Calculated properties

Within DFT-r2SCAN, the Au-In compound AuIn4 in Ccce, orthorhombic (remark: metallic, and in good metals electrons carry most of the heat) is found to have a bulk over shear modulus of 4.28, a longitudinal sound speed of 2.78 km/s, a transverse sound speed of 1.17 km/s, a mean sound speed of 1.33 km/s, a Debye temperature of 135 K and a minimum lattice thermal conductivity of 0.33 W/(m K).